Computed values

Q: What does HSE06 on r2SCAN geometries give for an O atom (bonded to 1 In, 2 Ga and 1 Zn at 1.88 to 2.22 Å) in low-density amorphous InGaZnO4 (5.24 g/cm³) (defect-free, melt-quenched sample 3) (remark: such values missed their lab check; a learned potential made the glass)?
A: The oxygen-17 quadrupolar coupling C_Q is 2.41 MHz.

Task: estimate the rev-vdW-DF2 result for the reaction Ni(cyclo[CCHCHCHCH])(Cp)* → Ni(Cp)* + cyclo[CCHCHCHCH]* on Ni/Si-terminated NiSi(111) (remark: the saddle has no imaginary mode on a rigid slab).
Answer: Ni–C distance in the transition state, breaking bond 2.81 angstrom, net Bader charge of the adsorbate at the transition state -2.00 e and zero-point vibrational energy correction to the forward reaction barrier -0.01 eV

Task: estimate the r2SCAN+rVV10 result for a gain peak (mostly the As-H stretch of AsH2 bonded to Ge) in the infrared difference spectrum (after less before, reacting groups only, field normal to the surface, 20 cm-1 line width) of the step AsH3(g) → AsH2* + H* (at two bonded surface atoms (bare Ge and bare Ge)) on (110)-oriented germanium with hydrogen surface termination outside the reaction site (1.4 nm² surface cell) (remark: the product may have lower forms).
Answer: harmonic frequency 2193 cm-1

Task: estimate the r2SCAN+rVV10 result for a surface Ni atom (bonded to 6 Al and 4 Ni, and to B of the adsorbate; 0.2 Å below the adsorbate-free surface's top heavy atom) beside intact adsorbed BH3 on clean (110) surface of NiAl (coverage 1.08 × 10¹⁴ cm⁻²).
Answer: smallest bonded Ni–Al distance 2.37 angstrom, longest Ni–Al bond 2.54 angstrom, minimum bond distance r_min(Ni–Ni) 2.74 angstrom, maximum bond distance r_max(Ni–Ni) 2.95 angstrom and substrate–adsorbate bond distance d(Ni–B) 2.18 angstrom

Q: What does transition-state theory on rev-vdW-DF2//r2SCAN+rVV10 give for MoCl5 adsorbed on a full inhibitor layer of benzotriazole (bound by benzotriazole + OH* → C6H4N3* + H2O; 2.1 per nm²) on OH-terminated amorphous SiO2 (4.1 OH nm⁻²) (surface cell area 1.45 nm²) (remark: not checked against measurements; one patch of a glass that a learned potential made; the slab has a lower form; with estimated vibrations)?
A: The Arrhenius parameter Ea of molecular desorption at 400 °C is 0.80 eV, the log10(k_des/s⁻¹) for molecular desorption at 250 °C is 10.1, the log10(k_des/s⁻¹) for molecular desorption at 400 °C is 11.9 and the log10(k_des/s⁻¹) for molecular desorption at 550 °C is 12.9.

Task: estimate the HSE06 on r2SCAN geometries result for an O atom (bonded to 3 In; to 4 In without the defect; 3.75 Å from the defect) at an O vacancy (charge +2; the missing O was bonded to 3 In and 1 Zn; nearest metals Zn at 2.5 Å, In at 2.6 Å, In at 2.7 Å, In at 2.7 Å and In at 3.0 Å) in amorphous In-Zn oxide (In:Zn = 5:1) (remark: such values missed their lab check; a learned potential made the glass).
Answer: oxygen-17 quadrupolar coupling C_Q 4.53 MHz

Task: estimate the transition-state theory on r2SCAN+rVV10 result for one He atom in ZrO2 in the amorphous state (at the bottleneck of one simulation cell, within a ring of 4 Zr and 4 O, centered 1.54 Å from the nearest atom of the unperturbed glass, shortest contact He···O 1.93 Å) (remark: not checked against measurements; a learned potential made the glass; bonds of the glass change; uncertain by an order of magnitude or more; a real film may be far more permeable).
Answer: log₁₀[P/(mol m⁻¹ s⁻¹ Pa⁻¹)] (that cell, dilute gas, 25 °C) -53.5, log₁₀[P/(mol m⁻¹ s⁻¹ Pa⁻¹)] (that cell, dilute gas, 200 °C) -38.8 and log₁₀[P/(mol m⁻¹ s⁻¹ Pa⁻¹)] (that cell, dilute gas, 400 °C) -31.3

Task: estimate the PBEsol + Boltzmann transport with a constant mean free path result for HfBeSi [P6_3/mmc, no. 194] (cell and coordinates from the r²SCAN meta-GGA) (remark: the same calculation in r2SCAN missed its lab check; a component's sign depends on the scattering that is assumed).
Answer: initial slope dρ_H/dB of the ordinary Hall resistivity for B ∥ a at 295 K (negative if electron-like) -1.27 ×10⁻¹⁰ m³/C, low-field ordinary RH (295 K, H ∥ c) -18.3 ×10⁻¹⁰ m³/C and orientation-averaged normal Hall coefficient at 295 K (low field, negative for n-type conduction) -6.93 ×10⁻¹⁰ m³/C